compound & space group & theory & computed bandgap energy [eV] \\
\hline
IrAg27Al4 & Pm-3m & r2SCAN & 0.00 \\
Li2CdSiSe4 & Pmn21 & evGW0 & 3.84 \\
Y2MgAl & Fm-3m & r2SCAN & 0.00 \\
Cd5Zn(OH)S5Cl & Pm & HSE06+D3 & 2.41 \\